Q: What does r2SCAN on r2SCAN+rVV10 geometries give for intact adsorbed CF3COOH on Mo(110) with one threefold-site O atom per two top-layer Mo atoms (2×1 periodicity) (adsorbed at an areal density of 0.89/nm²) (remark: at best metastable, as a reacted form is lower)?
A: The work function with the adsorbate present is 4.91 eV.

Q: What does PBEsol ΔSCF on r2SCAN+rVV10 geometries give for a C atom (bonded to 3 H and C) of intact adsorbed EtSH on bare Si(100), with buckled dimers (p(2×2)) (coverage 0.85 per nm²) (remark: not checked against measurements; at best metastable, as a reacted form is lower)?
A: The C 1s ΔBE vs. C bonded to 3 H and C in EtSH gas is -0.51 eV.

Task: estimate the PBEsol on r2SCAN+rVV10 geometries result for a (001) superlattice of rock-salt SrO and BaO (2 and 1 cation planes in turn, stress-free, space group I4/mmm, pseudocubic axes a ≤ b) (remark: this method missed its lab check).
Answer: electronic dielectric constant along a 4.02, b-axis optical permittivity 4.02 and high-frequency relative permittivity parallel to the c axis 4.01

Q: What does LAK on r2SCAN geometries give for an O atom (bonded to 3 Ga; 2.45 Å from the defect) at interstitial H (charge -1; as H on metal; nearest metals Ga at 1.6 Å, Ga at 1.7 Å, Ga at 2.5 Å, Ga at 2.6 Å and Ga at 3.2 Å) in amorphous Ga2O3 (remark: such values missed their lab check; a learned potential made the glass; usually not the lowest form at this charge)?
A: The NQCC C_Q for ¹⁷O is 5.27 MHz.